DFT results

crystal; space group; case; theory; computed EP at the smallest direct gap [eV]
Ge7SiAs8Se8; Fdd2; gap: HSE06, wavelength: 589, thickness: 500; r2SCAN+rVV10; 0.01